DFT results

compound, case, method, remark, energy relative to AbBcBbA BaAcAaB stacking [meV per unit cell], vertical separation between the closest atomic planes of neighboring layers [Å], "Δφ (electrostatic potential in vacuum, above minus below) [mV]"
bilayer of WSiGeN4 (N-Si-N-W-N-Ge-N from the bottom) on MoSi2N4 in AbBcBbA AcCbCcA stacking, "stacking listed bottom to top, anions in uppercase, layers strained to a common in-plane lattice constant", r2SCAN+rVV10, not checked against measurements, 86.27, 3.487, -556.5